PBE+D3(BJ) gives a sheet of Bi2Sb2Se3STe2 (space group Pm) (1 layer) an avg. NN distance r<sub>NN</sub> of 2.841 angstrom, a distance between the outermost atomic planes of 7.292 angstrom, an a of 4.114 angstrom and a b-axis length of 7.124 angstrom. PBE+D3(BJ) predicts that a 2D sheet of WSSe (space group P3m1, trigonal) (1 layer) has an avg. NN distance r<sub>NN</sub> of 2.456 angstrom, a distance between the outermost atomic planes of 3.264 angstrom and an a of 3.222 angstrom. GGA-PBEsol gives IrCo<sub>3</sub>Ni<sub>2</sub>(10-10) (space group P-3m1, trigonal) (6.6 Å film) an avg. NN distance r<sub>NN</sub> of 2.401 angstrom, an extent of the slab's atomic coordinates along the surface normal of 5.484 angstrom and a minimum interatomic distance of 2.363 angstrom. GGA-PBEsol predicts that ordered Zr<sub>0.5</sub>Ti<sub>0.5</sub>O<sub>2</sub>(001) (space group C2/m, monoclinic) (14.5 Å film) has an avg. NN distance r<sub>NN</sub> of 1.932 angstrom, an extent of the slab's atomic coordinates along the surface normal of 13.07 angstrom and a minimum interatomic distance of 1.806 angstrom. GGA-PBEsol predicts that Al<sub>2</sub>CS(11-20) (space group R3m, rhombohedral) (8.5 Å film) has an avg. NN distance r<sub>NN</sub> of 1.958 angstrom, an extent of the slab's atomic coordinates along the surface normal of 7.384 angstrom and a minimum interatomic distance of 1.710 angstrom. GGA-PBEsol predicts that the (0001) surface of corundum-type In2O3 (space group R-3c) (4.9 Å film) has an avg. NN distance r<sub>NN</sub> of 2.028 angstrom, an extent of the slab's atomic coordinates along the surface normal of 3.115 angstrom and a minimum interatomic distance of 1.995 angstrom. GGA-PBE gives Ag<sub>2</sub>In(11-20) (space group R-3m, rhombohedral) (4.7 Å film) an avg. NN distance r<sub>NN</sub> of 2.852 angstrom, an extent of the slab's atomic coordinates along the surface normal of 3.950 angstrom and a minimum interatomic distance of 2.778 angstrom. GGA-PBEsol gives AgPS<sub>3</sub>(010) (space group C2/m, monoclinic) (13.5 Å film) an avg. NN distance r<sub>NN</sub> of 2.125 angstrom, an extent of the slab's atomic coordinates along the surface normal of 13.45 angstrom and a minimum interatomic distance of 1.968 angstrom. GGA-PBE predicts that a (110) film of CuZn (about 8 Å thick, with Ag for the outermost Cu) has an avg. NN distance r<sub>NN</sub> of 2.604 angstrom, a distance between the outermost atomic planes of 7.255 angstrom and a minimum distance d<sub>min</sub> from a substitution site to any atom in the rest of the slab of 2.602 angstrom. r²SCAN gives Pb<sub>4</sub>CdSTe<sub>4</sub>(11-20) (space group R3m, rhombohedral) (8.8 Å film) an avg. NN distance r<sub>NN</sub> of 2.896 angstrom, an extent of the slab's atomic coordinates along the surface normal of 7.620 angstrom and a minimum interatomic distance of 2.692 angstrom. GGA-PBEsol predicts that VTiO<sub>4</sub>(010) (space group Cmmm, orthorhombic) (13.0 Å film) has an avg. NN distance r<sub>NN</sub> of 1.863 angstrom, an extent of the slab's atomic coordinates along the surface normal of 12.32 angstrom and a minimum interatomic distance of 1.774 angstrom. PBE+D3(BJ) predicts that a 2D sheet of MnBi<sub>2</sub>Se<sub>2</sub>Te<sub>2</sub> (space group R-3m, rhombohedral) (2 layers) has an avg. NN distance r<sub>NN</sub> of 2.897 angstrom, a distance between the outermost atomic planes of 23.45 angstrom and an average interlayer spacing of 13.14 angstrom.